Computed values

optB88-vdW//r2SCAN+rVV10 run on amorphous HfO2 surface bearing 6.7 OH groups per nm², reaction O-H* + HfCp(OMe)3 → O-Hf(OMe)3* + CpH (HfCp(OMe)3 = (cyclopentadienyl)trimethoxohafnium) at a full inhibitor layer of aniline (bound by aniline + OH* → C6H6N* + H2O; 4.2 per nm²), 1.19 nm² cell (remark: not checked against measurements; from a constrained structure, not a true saddle; one patch of a glass that a learned potential made) finished: transition-state energy referenced to the reactants at infinite separation = 2.63 eV, activation energy Ea referenced to the adsorbed state = 3.48 eV, ΔE‡ shift of the TS level by the inhibitor (inhibited − uninhibited, best site on each) = 4.27 eV
optB88-vdW//r2SCAN+rVV10 run on W(110) (clean surface), reaction Hf(NMe2)4 → Hf(NMe2)3* + NMe2* (Hf(NMe2)4 = tetrakis(dimethylamido)hafnium) at a full inhibitor layer of butyltrihydroxysilane (bound by Si(nBu)(OH)3 → SiC4H11O3* + ½ H2; 5.4 per nm²), less one molecule per cell,, 1.48 nm² cell (remark: not checked against measurements; from a constrained structure, not a true saddle; the inhibitors move aside, over an unknown barrier; the reference layer relaxed to a lower form) finished: transition-state energy referenced to the reactants at infinite separation = 4.88 eV, activation energy Ea referenced to the adsorbed state = 5.71 eV, ΔE‡ shift of the TS level by the inhibitor (inhibited − uninhibited, best site on each) = 7.84 eV